1. Cs2TlRhF6 (Fm-3m, no. 225): GGA-PBEsol onset of strong absorption (10 per μm) 3.148 eV, reflectance at 589 nm 11.22 %, refractive index at 589 nm 2.007, extinction coefficient at 589 nm 0.027, refractive index at 193 nm 1.952, extinction coefficient at 193 nm 1.078